{"compound": "an isolated pair of neutral Al and Tl atoms", "system": "lowest electronic state found, relative to the separate atoms", "method": "scalar-relativistic PBE0", "remark": "not checked against measurements", "interatomic potential at 0.6 Å [eV]": 869.3, "interatomic potential at 0.7 Å [eV]": 522.3, "interatomic potential at 0.8 Å [eV]": 329.2, "interatomic potential at 0.9 Å [eV]": 209.7}
{"compound": "gaseous TiF(OH)", "system": "name: fluoro(hydroxo)titanium", "method": "ωB97X-D3(BJ)", "Hirshfeld charge on Ti [e]": 0.55, "Hirshfeld charge on F [e]": -0.32, "charge on the hydroxy group from Hirshfeld population analysis [e]": -0.23, "Hirshfeld spin on Ti": 1.97, "Hirshfeld spin on F": 0.01, "unpaired spin population on the hydroxyl ligand from Hirshfeld analysis": 0.02}
{"compound": "pair of neutral Sn and Hf atoms in vacuum", "system": "lowest electronic state found, spin-unrestricted", "method": "scalar-relativistic r2SCAN", "spin-squared expectation value ⟨S²⟩ at 0.4 Å": 0.00, "spin-squared expectation value ⟨S²⟩ at 0.45 Å": 0.00, "spin-squared expectation value ⟨S²⟩ at 0.5 Å": 2.01, "spin-squared expectation value ⟨S²⟩ at 0.6 Å": 2.03, "spin-squared expectation value ⟨S²⟩ at 0.7 Å": 2.02, "spin-squared expectation value ⟨S²⟩ at 0.8 Å": 2.02}
{"compound": "w-ZnO:Be with Be at 8.33% of cation sites", "system": "stress-free, one quasi-random Zn44Be4O48 cell", "method": "HSE06", "remark": "not checked against measurements", "ε_⊥(0) relative to c at fixed strain": 8.20, "clamped static relative permittivity along the c axis": 9.15}
{"compound": "TaCl₄* + NH* formation from Ta(NH)Cl₄* on the (10-11) plane of ε-TaN with a terminating N layer", "method": "RPBE//rev-vdW-DF2", "remark": "a bond is so stretched that an adsorbate may be little more than its pieces; the barrier may be far too high, as the path may not begin at the reactant's lowest pose", "activation energy from the adsorbed reactant [eV]": 1.18}
{"compound": "amorphous InGaZnO4 of low density (5.53 g/cm³)", "system": "Ga atom (bonded to 4 O at 1.82 to 1.90 Å) (the higher in coupling of 2 such), defect-free, quenched sample 7", "method": "r2SCAN", "remark": "such values missed their lab check; a learned potential made the glass", "⁷¹Ga C_Q [MHz]": -17.9, "η (EFG)": 0.79}
{"compound": "dissociation of gaseous Nb(SiH₃)F₄⁻ into NbF₄ and SiH₃⁻", "method": "ωB97M-V//ωB97X-D3(BJ)", "remark": "not checked against measurements", "dissociation energy (T = 0 K) [eV]": 2.48}
{"compound": "complexation reaction [Ru(H₂O)₆]³⁺ + C₇H₃NO₄²⁻ = [Ru(C₇H₃NO₄)(H₂O)₃]⁺ + 3 H₂O in water", "system": "ligand, in any protonation state: dipicolinate", "method": "ωB97M-V/SMD//B3LYP-D4 with no outer waters", "remark": "this method missed its lab check; the method's mean absolute error on like measurements is 8.1 log units", "log10 of the association constant at 25 °C": 35.7, "standard Gibbs free energy of reaction at 25 °C [kJ mol⁻¹]": -204.1}
{"compound": "an isolated pair of neutral Li and Rh atoms", "system": "lowest electronic state found, relative to the separate atoms", "method": "scalar-relativistic r2SCAN", "remark": "not checked against measurements", "interatomic potential at 1.4 Å [eV]": 2.728, "interatomic potential at 1.5 Å [eV]": 1.377, "interatomic potential at 1.6 Å [eV]": 0.447, "interatomic potential at 1.8 Å [eV]": -0.746, "interatomic potential at 2 Å [eV]": -1.414}
{"compound": "gaseous RuCl3Br", "system": "name: bromotrichlororuthenium", "method": "ωB97X-D3(BJ)", "remark": "a ground state's spin is unsure", "Hirshfeld charge on Ru [e]": 0.48, "q_Hirshfeld per Cl atom [e]": -0.13, "Hirshfeld charge on Br [e]": -0.09}
{"compound": "baddeleyite-type HfO₂", "system": "Hᵢ–Hᵢ complex, net spin 1 μB at charge -1 and 0 μB at charge -2, in a metastable form at charge -1", "method": "r2SCAN", "remark": "one charge is never the lowest (negative U); it has rearranged away from the named sites; the pair isn't bound at some charges; the host also self-traps holes; such values missed their lab check", "full width at half maximum of the emission band at 0 K for hole capture at charge -2 [eV]": 0.41}
{"compound": "amorphous Al₂O₃/bixbyite In₂O₃(001) heterostructure containing a near-interface Hf_In center with extra H", "system": "3.7 Å into the bixbyite In2O3 from interface 1", "method": "HISS", "remark": "one site in one model; not checked against measurements", "E_b(H) (isolated-atom reference, E_F = E_V of bixbyite In₂O₃, positive if bound) [eV]": 5.12, "BE w.r.t. free H atom (positive = bound, midgap E_F in bixbyite In₂O₃) [eV]": 3.35, "H binding energy E_b (free-atom reference, positive if bound, E_F at the bixbyite In₂O₃ CBM) [eV]": 1.57}